Calculated properties

γ-germanium monotelluride (Pnma)
functional: r2SCAN+rVV10
volumetric mass density: 6.22 g/cm^3
energy above the convex hull of competing phases: 42 meV per atom
cohesive energy E$_c$: 3.31 eV per atom
measured: GeTe (R3m): density = 6.14 g/cm³, cohesive energy = 589 kJ/mol (heats of formation)

BeCdSn$_2$As$_4$ (I$\bar{4}$2m)
functional: r2SCAN+rVV10
elongation of the equilibrium crystal habit: 1
Wulff shape flatness: 1.067
proportion of the equilibrium particle surface occupied by the dominant facet type: 47 %
Wulff-shape surface energy Σγ_hkl A$_{hkl}$/ΣA_hkl: 0.84 J/m²
formation energy at a particle size of 5 nm: -0.045 eV per atom
Wulff shape sphericity Ψ: 0.96

tetragonal lanthanum orthovanadate
functional: r2SCAN
high-frequency relative permittivity: 3.91
lowest zone-centre optical mode frequency: 84 cm⁻¹
maximum zone-center phonon frequency with LO-TO splitting: 942 cm⁻¹

Pd$_5$AlP (P4/mmm)
functional: r2SCAN
volume: 15 A^3/atom

DyTh$_2$ (P$\bar{3}$m1)
functional: r2SCAN+D4
volumetric mass density: 10.94 g/cm^3
energy above the convex hull of competing phases: 38 meV per atom
total DOS at the Fermi energy: 1.09 per eV per atom

ZrSBr (Pmmn)
functional: r2SCAN+rVV10
incompressibility: 38 GPa

B2 OsAl, (110) surface plane
functional: r2SCAN
surface formation energy: 2.6 J/m²

thallous fluoride (Pbcm)
functional: r2SCAN+rVV10
formation energy per atom: -1.9 eV per atom
measured: formation enthalpy = -312.5 kJ/mol (298 K)